DFT results

Calculations on Sn3SO6 in P21/m with rev-vdW-DF2 yield a mean electron mass of 0.90 m_e.

Calculations on ordered Sc0.8In0.2N in C2/m with r2SCAN yield a mean electron mass of 0.42 m_e.

With PBEsol, we obtain for Cd4S2SeTe in Cm a mean electron mass of 0.07 m_e.

Calculations on cubic perovskite SrZrO3 with TPSS yield a mean electron mass of 0.50 m_e.

Calculations on GeHfO3 in Amm2 with PBE yield a mean electron mass of 0.57 m_e.

Calculations on InScO3 in P63/mmc (+0.75% biaxial strain parallel to (0001)) with PBEsol yield a mean electron mass of 0.29 m_e.

With mBJ, we obtain for ZrI4 in P-43m (+2% biaxial strain parallel to (001)) (remark: doubtful) a mean electron mass of 2.53 m_e.

With LDA, we obtain for ordered Hf0.25Zr0.75O2 in C2/m (pressurized to 8 GPa) a mean electron mass of 0.71 m_e.

With PBEsol, we obtain for Sc3InN4 in Cmmm (+1.2% biaxial strain in the (001) plane) a mean electron mass of 0.28 m_e.

With WC, we obtain for YLuO3 in P3m1 a mean electron mass of 0.79 m_e.

Calculations on B2NP in Pmm2 (at 0.5 GPa) with GFN1-xTB (tight binding) (remark: doubtful) yield a mean electron mass of 0.53 m_e.

Calculations on Sr2GaNbO6 in P4/mmm with PBEsol (remark: doubtful) yield a mean electron mass of 0.40 m_e.

Calculations on PbZn2SeTe2 in Imm2 with PBEsol (remark: doubtful) yield a mean electron mass of 0.25 m_e.

Calculations on KBaZrNbO6 in F-43m (at the lattice parameters of KBaTiNbO6) with r2SCAN yield a mean electron mass of 0.48 m_e.

Calculations on Ga4Al2P5As in Cm (+2% biaxial strain in the (001) plane, other dimensions held) with PBE yield a mean electron mass of 0.14 m_e.

With vdW-DF-cx, we obtain for HfZrSnS6 in P3m1 a mean electron mass of 0.52 m_e.